First-principles data

trigonal ScHfTaO₆ (P3̄1c)
functional: SevenNet-0 (machine-learned potential)
ΔEf: -3.27 eV/atom

trigonal TiNb₃SSe₇ (P3m1)
functional: PET-OMat-S (machine-learned potential)
remark: doubtful: it includes the strain energy of another functional's geometry
ΔEf: -0.90 eV/atom

hexagonal SbSeI (P6₃mc)
functional: MS1
remark: doubtful: it includes the strain energy of another functional's geometry
ΔEf: -0.30 eV/atom
expt.: SbSeI (Pnma): formation enthalpy -22.3 kcal/mol (vapour pressure measurement)

cubic Mg₄Au₈Al₃Si (Pm3̄m)
functional: OFR2
remark: doubtful: it includes the strain energy of another functional's geometry
ΔEf: -0.38 eV/atom

Ca3MgO (Pm-3m)
functional: HSE06
ΔEf: -1.13 eV/atom

VFe2Al (P4/mmm)
functional: WC
ΔEf: -0.42 eV/atom

K2TeF2Cl4 (I4/mmm)
functional: HSE06
ΔEf: -1.65 eV/atom

rhombohedral In₇P₂As₃Sb₂ (R3m)
functional: LDA
remark: doubtful: it includes the strain energy of another functional's geometry
ΔEf: -0.15 eV/atom

tetragonal AgCu (P4/mmm)
functional: RPA@PBEsol
remark: doubtful: it includes the strain energy of another functional's geometry
ΔEf: 0.08 eV/atom

rhombohedral Ca₂AuP (R3m)
functional: PBEsol
ΔEf: -0.84 eV/atom

orthorhombic NbWPtCu (Pmm2)
functional: PBEsol
ΔEf: -0.12 eV/atom

tetragonal Ba₂GaO₃Br (P4/nmm)
functional: MACE-MPA-0 (machine-learned potential)
ΔEf: -2.43 eV/atom

monoclinic C₇H₆P₂ (P2₁)
functional: r2SCAN+D3(BJ)
ΔEf: 0.04 eV/atom

rhombohedral HgMg₃STe₃ (R3m)
functional: r2SCAN
ΔEf: -0.93 eV/atom

tetragonal MnCu₂Sn (I4/mmm)
functional: MACE-MPA-0 (machine-learned potential)
remark: not the ground state
ΔEf: 0.05 eV/atom

orthorhombic Y₄PtTe₃ (Cmmm)
functional: SevenNet-l3i5 (machine-learned potential)
ΔEf: -1.34 eV/atom